Computed values

Q: What does LAK on r²SCAN geometries give for a Ga atom (bonded to 4 O; 3.05 Å from the defect) at an O vacancy holding one H (charge -1; as H on metal; the missing O was bonded to 1 Ga and 2 Zn; nearest metals Ga at 1.8 Å, Zn at 2.1 Å, Zn at 2.6 Å, In at 2.9 Å and Ga at 3.1 Å) in underdense amorphous InGaZnO4 of density 5.53 g/cm³ (remark: such values missed their lab check; a learned potential made the glass; the structure isn't a minimum in HSE06; it may ionize in a larger cell; metals trap two of the electrons, and in HSE06 such forms are almost never as stable as charge +1; includes a lasting rearrangement of the glass)?
A: The quadrupole coupling C_Q of ⁷¹Ga is -12.8 MHz.